DFT results

compound; space group; case; theory; remark; result; experimental value
trigonal ZrHfO; P3m1, trigonal; under +1.2% shear between [0001] and [1-100]; PBEsol; -; "electron-phonon coupling constant λ 0.342; electrons' mean free path at 300 K 7.507 nm"; -
MAX-phase V2CGe; -; under +3.38% shear between [1-100] and [11-20]; PBEsol; -; "electron-phonon coupling constant λ 0.424; electrons' mean free path at 300 K 5.070 nm"; -
orthorhombic MoTiN; Pmn21, orthorhombic; -; r2SCAN; -; "electron-phonon coupling constant λ 0.486; electrons' mean free path at 300 K 4.352 nm"; -
HfTiSi; Fmmm; -; r2SCAN; -; "electron-phonon coupling constant λ 0.266; electrons' mean free path at 300 K 9.495 nm"; -
tetragonal Cu4NiRu; P4/mmm, tetragonal; -; PBEsol; doubtful; electron-phonon coupling constant λ 0.483; -
cubic InAgNi; F-43m, cubic; -; r2SCAN; -; "electron-phonon coupling constant λ 0.285; electrons' mean free path at 300 K 15.30 nm"; -
orthorhombic TaHf3N4; Pmm2, orthorhombic; +1.5% uniaxial strain parallel to [100]; PBEsol; -; "electron-phonon coupling constant λ 0.424; electrons' mean free path at 300 K 7.003 nm"; -
TiW3CN3; Amm2; -; r2SCAN; -; "electron-phonon coupling constant λ 0.400; electrons' mean free path at 300 K 6.841 nm"; -
IrO2; P42/mnm; -2% uniaxial strain along [110]; PBEsol; -; "electron-phonon coupling constant λ 0.153; electrons' mean free path at 300 K 17.08 nm"; -
orthorhombic AlZnLu; Imma, orthorhombic; -; r2SCAN; -; "electron-phonon coupling constant λ 0.367; electrons' mean free path at 300 K 7.277 nm"; -
cubic Cu; Fm-3m, cubic; -; r2SCAN; -; "electron-phonon coupling constant λ 0.126; electrons' mean free path at 300 K 40.50 nm"; electron–phonon coupling constant 0.13 (tunnelling)
hexagonal Be; P63/mmc, hexagonal; under +3.6% shear between [0001] and [11-20]; PBEsol; -; "electron-phonon coupling constant λ 0.178; electrons' mean free path at 300 K 56.67 nm"; unstrained Be (P63/mmc): electron–phonon coupling constant 0.24 (recommended thermodynamic lambda)
orthorhombic ordered Hf0.5Ti0.5N; Pmma, orthorhombic; using the HfMoN2 cell parameters; PBEsol; -; "electron-phonon coupling constant λ 0.501; electrons' mean free path at 300 K 5.120 nm"; -
W3Ta; Pm-3n; -; PBEsol; -; "electron-phonon coupling constant λ 0.594; electrons' mean free path at 300 K 3.859 nm"; -
orthorhombic Sc4NS3; Cmmm, orthorhombic; using the Sc4BS3 cell parameters; PBEsol; -; "electron-phonon coupling constant λ 0.355; electrons' mean free path at 300 K 5.341 nm"; -
GaAlNAs; P2221; -2% biaxial strain in the (010) plane; PBEsol; -; "electron-phonon coupling constant λ 0.335; electrons' mean free path at 300 K 7.685 nm"; -